(112̄0)-oriented rhombohedral CuSr₂Ba surface (space group No. 166), 8.7 Å film; r2SCAN meta-GGA; workfunction 2.4 eV